Computed values

formula & space group & case & functional & result \\
\hline
Ge1 Ti2 & - & slab model of the (10$\bar{1}$0) surface, about 12 Å thick, with Ni for the outermost Ti & r2SCAN & average DOS within approximately ±0.2 eV of the Fermi level 0.902 states/eV per atom \\
Al2 Co1 Hf1 & Cmcm & (001) surface, 16.5 Å film & MACE-MPA-0 (machine-learned potential) & specific surface energy 2.09 J/m² \\